Calculated properties

With r2SCAN, we obtain for Ca₂GaSi (space group P2₁/m) an interband ε2 at 0.5 eV of 3.5, an interband ε2 at 0.75 eV of 4.0, an interband ε2 at 1 eV of 7.5, an interband ε2 at 1.25 eV of 9.0, an interband ε2 at 1.5 eV of 12 and an interband ε2 at 2 eV of 17.

With r²SCAN+rVV10, we obtain for Pb₂ThCl₈ (space group Cm) a formation enthalpy of -1.9 eV atom⁻¹.

With r2SCAN, we obtain for SrRh₂Zn₂ (space group I4/mmm) an ε1 at 633 nm of -6.9 and an imaginary part of the dielectric constant at a wavelength of 633 nm of 15.

Calculations on ScAg₆Zn₅ (space group Cmmm) with r2SCAN yield a hyperbolic bandwidth of 0.00 eV and an avg. Im ε_inter for λ from 800 to 2500 nm of 54.

Calculations on Ti₄Ir₇Si₆ (space group Im3̄m) with r2SCAN yield a ħω_p (intraband, unscreened) of 2.06 eV, a lowest plasmon excitation energy of 22.95 eV, a solar energy absorption of an opaque layer of 49 %, a luminous transmittance of a 10 nm thick film of 17 % and an avg. Im ε_inter for λ from 800 to 2500 nm of 13.

With r2SCAN, we obtain for Ba4CaCu3O9 (space group Pm-3n) a λ at the reflectance dip of 670 nm and a minimum reflectance of the dip of 6 %.

Calculations on C₁₂H₂₀F₂GeN₂O₂ (space group C2/c) with r²SCAN+rVV10 yield a calculated smallest valence-to-conduction band separation at the same k-point of 5.10 eV.

Calculations on Cs2HgZn3F12 (space group C2/m) with r2SCAN yield a calculated VBM–CBM gap of 0.0 eV.

Calculations on Ca₃Ag₄In₄ (space group Immm) with r2SCAN yield a lightness in the CIE L*a*b* color space of 82, a colour parameter a* of 0.00, a b* of 0.00 and a C*ab of 0.00.

With r²SCAN+rVV10, we obtain for GaBrCl (space group C2/m) a ratio of bulk modulus to shear modulus of 1.62, a vl of 2.80 km s⁻¹, a vt of 1.63 km s⁻¹, an average sound velocity of 1.80 km s⁻¹, a θ_Debye of 175 K and a minimum lattice contribution to the thermal conductivity of 0.36 W/mK.

Calculations on La₂Rh₂PdSi₃ (space group Amm2) with r2SCAN yield a K0 of 129 GPa.

With r2SCAN, we obtain for LiYCu2P2 (space group P-3m1) an elastic tensor component C11 of 236 GPa, an elastic tensor component C12 of 61.8 GPa, an elastic tensor component C13 of 40.7 GPa, an elastic tensor component C33 of 128 GPa, an elastic tensor component C44 of 52.1 GPa and an elastic tensor component C14 of -27.8 GPa.

Calculations on YPt₆Al (space group P4/mmm) with r2SCAN yield an interband ε2 at 3 eV of 16 and an interband ε2 at 5 eV of 9.1.

With HSE06, we obtain for RbTl₃Br₈ (space group C2/m) a calculated smallest valence-to-conduction band separation at the same k-point of 2.73 eV, a calculated band gap including spin-orbit coupling of 2.68 eV and a calculated minimum direct band gap with spin-orbit coupling of 2.69 eV.

With r²SCAN+rVV10, we obtain for C₁₀H₄I₂O₃ (space group P1̄) an electron effective mass at 17° from [101̄] of 1.2 m_e and an electron effective mass in a direction tilted 10 degrees from the a axis of 4.1 m_e.

With r2SCAN, we obtain for Sc4ZrRu5 (space group P4/mmm) a mean Bader effective charge QB of Sc of 1.49 e, a mean Bader effective charge QB of Zr of 1.51 e and a mean Bader effective charge QB of Ru of -1.49 e.

With r²SCAN+rVV10 shifted to the HSE06 gap, we obtain for RbInThBr6 (space group P-31c) a n(0) of 1.81, an optical permittivity ε_opt of 3.29, a refractive index n (λ = 589 nm) of 1.86, a long-wavelength refractive-index anisotropy of 0.062, a birefringence value (Δn) at λ = 589 nm of 0.074 and an Abbe number (νd) of 23.

With r²SCAN+U, we obtain for RbFe(CO₃)₂ (space group R3̄) an n-type DOS effective mass of 14 m_e, an effective density of states in the conduction band at 300 K of 1.3e+21 per cm³, a separation between the lowest conduction band and the next one of the same spin of 0.04 eV, a hole effective mass of 5.1 m_e, a hole density-of-states effective mass of 7.5 m_e and an effective density of states in the valence band at 300 K of 5.2e+20 per cm³.

With r²SCAN+rVV10, we obtain for C₂H₃ClCu₂N₄S (space group C2/c) a NN C–H separation of 1.09 Å, a nearest-neighbour spacing d(N–N) of 1.31 Å, a NN C–N separation of 1.34 Å, a NN C–S separation of 1.74 Å, a NN Cu–N separation of 1.95 Å and a NN Cu–Cl separation of 2.34 Å.

With r²SCAN+rVV10, we obtain for In2GaSnSe6 (space group C2/c) a plasma energy ħω_p of 1.05 eV, a square root of the mean-square Fermi velocity of 2.76 ×10⁵ m/s, a ρ0λ product of 128 ×10⁻¹⁶ Ω m², a minimum plasma frequency of 0.67 eV, a maximum plasma frequency of 1.30 eV and a resistivity scaling figure of merit ρλ for the best axis of 83.3 ×10⁻¹⁶ Ω m².

With HSE06, we obtain for Li₃AgH₄ (space group Pmn2₁) a calculated VBM–CBM gap of 3.6 eV.

Calculations on KLi₆SbO₆ (space group R3̄m) with r2SCAN yield a VB1–VB2 splitting of 0.36 eV.

Calculations on ScHfCoRh (space group F4̄3m) with r2SCAN yield a Sc 3d partial density of states at the Fermi level per eV per Sc atom of 0.27, a Hf 5d partial density of states at the Fermi level per eV per Hf atom of 0.45, a Co 3d partial density of states at the Fermi level per eV per Co atom of 0.14 and a Rh 4d partial density of states at the Fermi level per eV per Rh atom of 0.16.

Calculations on CaGdO₂ (space group R3̄m) with r2SCAN yield a magnetic moment of 0.0 μB/atom.